* ScAgCu2F8 [I-4]: DFT-LDA magnetic moment 0.0 Bohr magnetons per atom
* Ba3Fe2PbO9 [P-3m1]: DFT (PBEsol) magnetic moment 0.5 Bohr magnetons per atom
* V3As2 [P4/m]: r2SCAN meta-GGA (remark: doubtful) magnetic moment 0.5 Bohr magnetons per atom
* CoNiZnO4 [Imma], under an applied pressure of 10 GPa: BEEF-vdW magnetic moment 0.1 Bohr magnetons per atom
* TlCoCl3 [P63/mmc], spins parallel: DFT (PBEsol) magnetic moment 0.6 Bohr magnetons per atom
* Ti2CrCN2 [Fmm2], under an applied pressure of 4 GPa: r2SCAN+rVV10 magnetic moment 0.0 Bohr magnetons per atom
* Ce2MnCuSi4 [Amm2]: MS-B86bl magnetic moment 0.3 Bohr magnetons per atom
* RuAgF6 [R-3], uniaxially strained by +2.4% along [0001]: r2SCAN meta-GGA magnetic moment 0.4 Bohr magnetons per atom